| Compound | Space group | Case | Functional | Result |
|---|---|---|---|---|
| L12 YAl3 | - | wavelength: 555, thickness: 10 | DFT (r2SCAN) | lowest plasma energy E_p over electric-field directions 5.93 eV; second-largest principal plasma energy ħω_p as a fraction of the largest 1; reflectance at 555 nm 63 %; plasmonic quality factor −ε_1/ε_2 at 555 nm 0.00; color coordinate L* 83; color coordinate a* -2 |
| CsNa2Au3Bi2 | R-3m | - | hybrid DFT (HSE06) | calculated band-gap energy 0.31 eV |